Calculated properties

formula & symmetry & system & theory & remark & result & expt. \\
\hline
gas-phase dissociative ionization e⁻ + SiF2(NEt2) → SiF2 + NEt2⁺ (rearranged) + 2 e⁻ & - & - & CCSD(T)//ωB97X-D3(BJ) & not checked against measurements & thermochemical threshold energy at 0 K 7.14 eV & - \\
one Zn atom on free-standing monolayer 1H-NbS2 with one S vacancy in the upper face & - & at the transition state for passing through & rev-vdW-DF2 & - & deformation energy of the sheet 2.81 eV & - \\
Si(100)-(2×1), with one Cl on each dimer atom & - & surface Si atom (bonded to Cl and 2 Si, and to O of the adsorbate; 1.9 Å below the adsorbate-free surface's top heavy atom; one of 2 alike) beside reacted N2O (split into N2 (with no bond to the surface) and O (on Si)), coverage 0.85 per nm² & r²SCAN on r²SCAN+rVV10 geometries & other products may be lower & Bader charge of Si (ground state) 1.56 e; Bader charge of Si (with the core hole, counting its charge) 0.67 e & - \\
free pair of neutral manganese and xenon atoms & - & pair energy minus the sum of the isolated-atom energies, lowest state found & scalar-relativistic ωB97M-V & not checked against measurements & interaction energy (1.3 Å apart) 52.25 eV; interaction energy (1.4 Å apart) 35.84 eV; interaction energy (1.5 Å apart) 24.84 eV; interaction energy (1.6 Å apart) 17.45 eV; interaction energy (1.8 Å apart) 9.040 eV; interaction energy (2 Å apart) 4.741 eV & - \\
cubic gallium monophosphide & - & W interstitial & HSE & - & distance from the W atom to its nearest neighbour, Ga (charge +2) 2.53 Å; distance from the W atom to its nearest neighbour, Ga (charge +1) 2.50 Å; distance from the W atom to its nearest neighbour, Ga (charge 0) 2.50 Å & - \\
low-density a-InGaZnO4 (ρ = 4.75 g/cm³) & - & O atom (bonded to 1 In and 2 Zn; 1.84 Å from the defect) at interstitial H (charge +1; as a hydroxyl; nearest metals Zn at 2.5 Å, Ga at 2.6 Å, Zn at 2.6 Å, In at 2.6 Å and In at 2.8 Å) & r²SCAN & not checked against measurements; a learned potential made the glass; without the cell's charged background, about 0.2 eV higher per unit of positive charge; with the core hole its sign may differ & initial-state O 1s binding-energy shift (relative to its element's mean in the defect-free film) 0.36 eV; initial-state O 1s binding-energy shift (relative to the same atom without the defect) 0.54 eV & - \\
an NbOI2-type monolayer of NbOCl2 & - & at +2% strain along the halogen-bridged axis with the other axis held, relaxed from a polar start & HSE06 on r²SCAN+rVV10 geometries & not checked against measurements & calculated band gap 1.78 eV & - \\
a-TiO2 with an OH site density of 4.1 sites/nm² & - & reaction O-H* + Ru(tmm)(CO)3 → O-Ru(CO)3(tmm·H)* (Ru(tmm)(CO)3 = tricarbonyl(trimethylenemethane)ruthenium) at a full inhibitor layer of trimethoxy(propyl)silane (bound by Si(nPr)(OMe)3 + H* → SiC5H13O2* + CH4O; 2.0 per nm²), less one molecule per cell,, 1.46 nm² supercell, gas pressure 10 Pa & transition-state theory on rev-vdW-DF2//r²SCAN+rVV10 & not checked against measurements; one patch of a glass that a learned potential made; the product can fall back, so it assumes a further step that takes 1 s; with estimated vibrations & log10 of the net rate per site in s⁻¹, ignoring competing reactions (150 °C) -8.5; log10 of the net rate per site in s⁻¹, ignoring competing reactions (250 °C) -9.3; log10 of the net rate per site in s⁻¹, ignoring competing reactions (350 °C) -10.0 & - \\
W_3 on F-terminated TiN(111), F filling every site of the next N layer & - & lowest-energy isomer identified, without surface reaction & RPBE & the same calculation in r2SCAN+rVV10 missed its lab check; rests on an intact structure that is metastable against reacting with the surface; a cluster changed between flat and heaped in this method; an idealized termination & binding energy per atom against isolated adatoms (positive if bound) 3.10 eV; energy to detach one atom as an isolated adatom 4.89 eV; energy per atom relative to the bulk metal 4.52 eV; binding energy per atom against free atoms (positive if bound) 3.13 eV & - \\
amorphous In-Ga-Zn oxide (In:Ga:Zn = 5:1:6) & - & In atom (neighbours O at 2.04, 2.05, 2.07 and 2.17 Å; nearest metal Zn at 2.92 Å; 2.27 Å from the defect) at an O vacancy (charge +1; the missing O was bonded to 1 In and 2 Zn; nearest metals Zn at 1.9 Å, Zn at 1.9 Å, In at 2.3 Å, Zn at 2.8 Å and Zn at 3.1 Å) & LAK on r²SCAN geometries & a learned potential made the glass; it may ionize in a larger cell; this form is never the stable one in HSE06 & net s spin on the atom (in its PAW sphere) 0.005 electrons; net p spin on the atom (in its PAW sphere) 0.006 electrons; net d spin on the atom (in its PAW sphere) 0.005 electrons & - \\
isolated slab with 8 metal-atom layers built from bulk ferroelectric Pca21 HfO2 in the (011) orientation & - & polar axis ∥ c, 1×2 cell (74 Å²), OH⁻ adsorption on the (+) face and H⁺ adsorption on the (−) face, 3 each per cell & r²SCAN+rVV10 & not checked against measurements; includes the effect of the field from its faces' net charge; it may have no barrier to the lower form; only metastable & excess energy per surface area (mean of both faces, relative to the crystal and free H2O at 0 K) 1.378 J/m²; energy relative to the bulk monoclinic (P21/c) phase and free H2O at 0 K 444.1 meV per cation; energy above the lowest structure found for this film 31 meV per cation & - \\
amorphous indium gallium zinc oxide with an atomic ratio of In:Ga:Zn = 2:3:1 & - & Ga atom (bonded to 5 O; 2.59 Å from the defect) at interstitial H (charge +1; as a hydroxyl; nearest metals Ga at 2.6 Å, Zn at 2.6 Å, Ga at 2.6 Å, Ga at 2.9 Å and Ga at 3.3 Å) & LAK on r²SCAN geometries & such values missed their lab check; a learned potential made the glass & quadrupole coupling C_Q of ⁷¹Ga -14.1 MHz & - \\
reaction Mo(N(CH3)2)4* → Mo(N(CH3)2)3* + N(CH3)2* on Mo(321) & - & - & harmonic transition-state theory on RPBE//rev-vdW-DF2 & no saddle, as the path falls straight to the products & log10 of the forward rate constant in s⁻¹ (200 °C) 11.1; log10 of the forward rate constant in s⁻¹ (300 °C) 11.4; log10 of the forward rate constant in s⁻¹ (400 °C) 11.5; log10 of the backward rate constant in s⁻¹ (300 °C, per site at unit coverages) -10.1; log10 of the reaction probability per collision from the gas (300 °C) -2.5 & - \\
the reaction I2* → 2 I* on Al/Rh-terminated RhAl(110) & - & - & harmonic transition-state theory on r²SCAN+rVV10//rev-vdW-DF2 & the same calculation in rev-vdW-DF2 missed its lab check on barriers; no saddle, as the path falls straight to the products; a reactant or product has no intact minimum & log10 of the backward rate constant in s⁻¹ (300 °C, per site at unit coverages) 2.6 & - \\
Al(iPr-amd)(C2H5) adsorbed on Al-terminated θ-CuAl2(001) & - & iPr-amd: N,N'-diisopropylacetamidinate & r²SCAN+rVV10//rev-vdW-DF2 & the same calculation in rev-vdW-DF2 missed its lab check & formation energy (against Al(s), CH4(g), NH3(g) and H2(g)) 6.87 eV & - \\
tungsten mononitride & Pm-3m, cubic & - & PBEsol on rescaled r²SCAN geometries & - & formation energy -0.54 eV per atom & WN (δ, WC-type, P-6m2): formation enthalpy = -24.5 kJ/mol (298 K) \\
gallium mononitride & P6_3mc, hexagonal & wurtzite, uniaxial tension along [10-11], all other stress components relaxed & r²SCAN & - & distance between the Ga-N neighbours that the load stretches most (at 0% tensile strain) 1.949 Å; distance between the Ga-N neighbours that the load stretches most (at 1% tensile strain) 1.955 Å; distance between the Ga-N neighbours that the load stretches most (at 2.5% tensile strain) 1.967 Å; distance between the Ga-N neighbours that the load stretches most (at 5% tensile strain) 1.990 Å; distance between the Ga-N neighbours that the load stretches most (at 7.5% tensile strain) 2.017 Å; distance between the Ga-N neighbours that the load stretches most (at 10% tensile strain) 2.052 Å & - \\
free pair of neutral tin and rhenium atoms & - & pair energy minus the sum of the isolated-atom energies, lowest state found & scalar-relativistic LDA & not checked against measurements; lacks spin-orbit coupling, which matters here & interaction energy (1.1 Å apart) 181.4 eV; interaction energy (1.2 Å apart) 117.4 eV; interaction energy (1.3 Å apart) 76.20 eV; interaction energy (1.4 Å apart) 49.63 eV; interaction energy (1.5 Å apart) 31.85 eV; interaction energy (1.6 Å apart) 19.90 eV & - \\
formation of the B(SH)⁺/SH⁻ ion pair in electron collisions with free B(SH)2 molecules & - & - & ωB97M-V//ωB97X-D3(BJ) & not checked against measurements & thermochemical threshold energy at 0 K 10.23 eV & - \\
one Cl atom replacing one O atom in amorphous Ga-Zn oxide (Ga:Zn atomic ratio 2:1) & - & Ga–O bond distances of 1.86, 1.92 and 2.02 Å at this oxygen site before the defect is introduced & HISS & a learned potential made the glass; not checked against measurements; one site in one model & reaction energy of filling the O vacancy (negative if favourable) (from ½Cl2, charge 0 when empty and +1 when filled, Fermi level at the conduction band minimum) -1.65 eV; reaction energy of filling the O vacancy (negative if favourable) (from ½Cl2, charge +2 when empty and +1 when filled, Fermi level at the conduction band minimum) -2.69 eV & - \\
AlH2[CH3C(NCH3)2] adsorbate on the (0001) facet of Ru & - & Me-amd: N,N'-dimethylacetamidinate & detailed balance with unit sticking on r²SCAN+rVV10//rev-vdW-DF2 & the same calculation in rev-vdW-DF2 missed its lab check on binding energies; some starts fell apart, so it may be short-lived & log10 of the desorption rate constant in s⁻¹ (200 °C) -25.4; log10 of the desorption rate constant in s⁻¹ (300 °C) -18.0; log10 of the desorption rate constant in s⁻¹ (400 °C) -12.8 & - \\
amorphous In-Ga-Zn oxide (In:Ga:Zn = 2:1:2) & - & O atom (bonded to 2 In and 2 Zn; 3.20 Å from the defect) at an O vacancy holding two H (charge 0; as two H on metals; the missing O was bonded to 2 In and 2 Zn; nearest metals In at 2.2 Å, In at 2.2 Å, Zn at 2.6 Å, Zn at 3.1 Å and In at 3.7 Å) & HSE06 on r²SCAN geometries & such values missed their lab check; a learned potential made the glass & quadrupole coupling C_Q of ¹⁷O 2.26 MHz & - \\
wurtzite AlN & P63mc & Ru migration by the interstitial mechanism, path: the lowest for long-range travel within one plane, charge +2 & GGA-PBEsol & a rival form or path lies close; not checked against measurements & lowest principal value of the saddle's elastic dipole less the ground state's orientation average (positive if it expands the crystal) -2.5 eV; middle principal value of the saddle's elastic dipole less the ground state's orientation average (positive if it expands the crystal) 7.0 eV; highest principal value of the saddle's elastic dipole less the ground state's orientation average (positive if it expands the crystal) 17.9 eV & - \\
missing O atom with 2 F atoms added, near the boundary of amorphous HfO2 on amorphous In2O3 & - & 0.6 Å from interface 1 on the amorphous In2O3 side & r²SCAN & one site in one model; a lower structure may be missing; not checked against measurements & binding energy (positive if bound) relative to 2 separate atoms of interstitial F 5.8 Å into the amorphous In2O3 (Fermi level at the VBM of amorphous In2O3) 0.26 eV; binding energy (positive if bound) relative to 2 separate atoms of interstitial F 5.8 Å into the amorphous In2O3 (Fermi level at mid-gap of amorphous In2O3) 2.03 eV; binding energy (positive if bound) relative to 2 separate atoms of interstitial F 5.8 Å into the amorphous In2O3 (Fermi level at the CBM of amorphous In2O3) 2.03 eV & - \\
Ti3SiC2 & P63/mmc & Al on Ti's site, the lowest of the inequivalent sites & PBEsol on r²SCAN geometries & not checked against measurements & solution energy (against bulk Al and bulk Ti) 2.35 eV & - \\
Ge–Si bond oxidation by peracetic acid in water (Ge(OH)3–SiH3 cluster model of SiGe) & - & extra explicit H2O: 3, etchant: 1 mol/L, reaction type: multistep oxidation & LC-ωPBE-D3(BJ)/SMD//B3LYP-D4 & this method missed its lab check; the change with temperature is unreliable; ωB97M-V's barriers for Ge and SiGe are far above those from measured etch rates & log10 of the Eyring rate per bond in s⁻¹ (80 °C, 1 mol/L of etchant) -1.3 & - \\
1T'-tantalum(IV) telluride & - & structure optimized with r2SCAN, axes chosen so that a > c > b & r²SCAN+SOC & without dispersion, so weakly bound layers or chains may lie too far apart & mean Fermi velocity 3.66 ×10⁵ m/s & - \\
Si–N bond cleavage in Si(CH3)3-NHSiH3 (a cluster model of SiCN) by OH⁻ in aqueous solution & - & 3 additional explicit water molecules, 1 M etchant, associative mechanism & ωB97M-V/C-PCM//B3LYP-D4 & this method missed its lab check; ωB97M-V's Si-N barriers are far below those from measured etch rates & Gibbs energy barrier at 25 °C (largest rise from the reactants or any minimum reached first) 95.0 kJ/mol; log10 of the Eyring rate per bond in s⁻¹ (25 °C, 1 mol/L of etchant) -3.9 & - \\
titanium disilicide & Fddd, orthorhombic & cleavage along the (011) plane, C54-type structure, setting with b < a < c, cleavage between layers 2.08 Å apart, mixed Ti/Si termination on both faces & RPBE on rescaled r²SCAN geometries & not checked against measurements; may be of another magnetic state & relaxed work of separation (both faces together, in the 1×1 cell) 3.38 J/m²; rigid work of separation (both faces together, unrelaxed) 3.63 J/m²; peak traction (in rigid separation, estimated at r2SCAN's peak opening) 28.5 GPa & - \\
bare α-Al2O3(0001) & - & surface Al atom (bonded to 3 O, and to F of the adsorbate; 0.3 Å above the adsorbate-free surface's top heavy atom) beside intact adsorbed WF6, coverage 0.73 per nm² & r²SCAN on r²SCAN+rVV10 geometries & partly dissociated, with a bond stretched by over 18%; at best metastable, as a reacted form is lower; a bond of the surface opens & Bader charge of Al (ground state) 2.49 e; Bader charge of Al (with the core hole, counting its charge) 2.99 e & - \\
aqueous cleavage of the Si-H bond of Si(OSiH3)(SiH3)(OH)-H (a cluster model of silicon with oxygen) by HF & - & 3 additional explicit water molecules, 1 M etchant, associative mechanism & ωB97M-V/SMD//B3LYP-D4 & this method missed its lab check & Gibbs energy barrier at 25 °C (largest rise from the reactants or any minimum reached first) 69.5 kJ/mol; log10 of the Eyring rate per bond in s⁻¹ (25 °C, 1 mol/L of etchant) 0.6; log10 of the second-order Eyring rate constant per bond in L mol⁻¹ s⁻¹ (25 °C, dilute limit) 0.6 & - \\
the gas-phase abstraction Ir(MeCp)(chd) + CH3 → Ir(cyclo[CH2CHCHCHCHCH])(MeCp) + CH4 & - & chd: 1,3-cyclohexadiene & PBE0-D3(BJ)//ωB97X-D3(BJ) & the same calculation in ωB97M-V missed its lab check on transition metals' reaction enthalpies & reaction enthalpy at 298 K -65.4 kJ/mol & - \\